DFT results

[PBEsol ΔSCF on r2SCAN+rVV10 geometries] bare, distorted (100) surface of cubic TaN, surface Ta atom (bonded to 5 N, and to F of the adsorbate; 0.5 Å below the adsorbate-free surface's top heavy atom; one of 2 alike) beside reacted CF2 (split into C (on N and Ta) and 2 × F (on Ta)), surface coverage 0.65 nm⁻² (remark: its lab check passed, but had no case like this; the thin slab distorts; the surface is metastable, as it has a lower form; the slab is probably too thin, so it may be 0.4 eV off; other products may be lower): core-level Ta 4f7/2 binding-energy shift (relative to the substrate's own line) = 0.23 eV
[PBEsol ΔSCF on r2SCAN+rVV10 geometries] monoclinic ZrO2(-111) hydroxylated to 4.5 bridged OH groups/nm², Ta atom (bonded to 5 N, and to O of the surface) of intact adsorbed Ta(NMe2)5, surface coverage 0.75 nm⁻² (remark: not checked against measurements; at best metastable, as a reacted form is lower; a bond of the surface opens; less sure for a transition metal in a compound): core-level Ta 4f7/2 binding-energy shift (relative to Ta bonded to 5 N in gaseous Ta(NMe2)5) = -0.84 eV
[HSE06 ΔSCF on r2SCAN+rVV10 geometries] amorphous InGaZnO4 surface with OH at an areal density of 6.9 nm⁻², Ta atom (in C8H19N2Ta; bonded to 2 N, and to 3 O of the surface) of the adsorbed product of the step O-H* + O-Ta(NtBu)(NEt2)2* → (O)2Ta(NtBu)(NEt2)* + HNEt2 (earlier: Ta(NtBu)(NEt2)3 binds at O-H and loses NEt2 as HNEt2), surface coverage 0.86 nm⁻² (remark: not checked against measurements; one small patch, and a learned potential made the glass; the surface is metastable, as it has a lower form; the product may have lower forms; less sure for a transition metal in a compound): core-level Ta 4f7/2 binding-energy shift (relative to Ta bonded to 4 N in gaseous Ta(NtBu)(NEt2)3) = -0.01 eV